At the PBEsol level, HfInN₂ (space group P4/mmm) (superlattice with 1/1 periodicity) shows a density of states N(E) averaged over approximately EF ± 0.4 eV of 0.272 states/eV per atom. At the N12 level, PdNiSi (space group P4/nmm) shows a ΔEf of -0.82 eV per atom. At the EAM (force field) level, Ta₆AgAu (space group P4/mmm) (superlattice with 1/1 periodicity) shows a Hill shear modulus of 54.85 GPa, an aggregate Young's modulus Y (VRH) of 148.8 GPa, an elastic stiffness constant C11 of 222.8 GPa, an elastic stiffness constant C12 of 148.7 GPa, an elastic stiffness constant C13 of 152.1 GPa and an elastic stiffness constant C33 of 208.7 GPa. According to HSE12, Fe₃Pd₂Pt₂Ni (space group I4mm) (superlattice with 1/1 periodicity) (remark: doubtful: the cells may be in different spin or electronic states, so their differences needn't come from the stated change) has a total magnetic moment per atom of 1.55 μB/atom. According to PBEsol, Zr₂Al₃ (space group Fdd2) has a density of states N(E) averaged over approximately EF ± 0.4 eV of 0.592 states/eV per atom. According to r2SCAN, PdSn (space group Pnma) has a density of states N(E) averaged over approximately EF ± 0.4 eV of 0.260 states/eV per atom. At the LDA (VWN) level, B2 PdCu (space group Pm-3m) shows a density of states N(E) averaged over approximately EF ± 0.4 eV of 1.188 states/eV per atom. At the r2SCAN+D3(BJ) level, a sheet of Ga2TeSe (two layers, turned 180°, Se over Ga) (remark: doubtful) shows an IP of 5.04 eV. At the r2SCAN level, Zr₂Cu₂SiGeP₂ (space group P2₁/m) (superlattice with 2/2 periodicity) shows a density of states N(E) averaged over approximately EF ± 0.4 eV of 0.172 states/eV per atom. According to r2SCAN, BiTaO₄ (space group I4₁/amd) has a ΔEf of -2.27 eV per atom. According to MACE-MPA-0 (machine-learned potential), MgCdTe₂ (space group P4/mmm) (superlattice with 1/1 periodicity) has a mean atomic volume of 28.1 Å³/atom. At the r2SCAN level, AgAuIn₂ (space group Pmc2₁) (superlattice with 1/1 periodicity) shows a ΔEf of -0.14 eV per atom.